According to r2SCAN, a freestanding sheet of Bi3Sb3Se3Te2S4 (remark: doubtful: it includes the strain energy of another functional's geometry) has an energy of mixing from BiSbSeTe2 and BiSbSeS2 as such sheets of 1.377 meV/atom.